Simulation summary

transition-state theory on HSE06-D3(BJ)//r2SCAN+rVV10 run on methylated amorphous SiO2 (a model of SiOCH), with 2.8 Si-CH3 and 1.4 OH per nm², carrying the product of O-H* + Ru(EtCp)2 → O-Ru(EtCp)* + EtCpH, reaction Ru(EtCp)* + H2 → RuH(EtCp)* + H* (with that H on an atom that held the fragment), 1.45 nm² surface unit cell, gas-phase pressure of 10 Pa (remark: not checked against measurements; one patch of a glass that a learned potential made; the precursor's own reaction is doubtful; the slab may have a lower form) finished: Arrhenius activation energy of the reaction from the adsorbed state at 250 °C = 0.88 eV, log10 k_fwd (k_fwd in s⁻¹, adsorbed reactant) at 250 °C = 4.7, log10 of the rate constant of the reverse reaction in s⁻¹ at 250 °C = 12.9, lg(r_f / s⁻¹) per site, reverse reaction excluded, T = 250 °C = -1.2
r2SCAN meta-GGA run on single H atom trapped in an O vacancy in amorphous InGaZnO4, cooled at 270 K/ps, charge -1, H coordinated by Ga at 1.60 Å and In at 1.98 Å, nearest-neighbour O of H at 2.51 Å (remark: a learned potential made the glass; this method's wavenumbers just missed their lab check) finished: largest harmonic wavenumber of the hydrogen vibrations = 1800 cm^-1, Bader charge of H = -0.47 e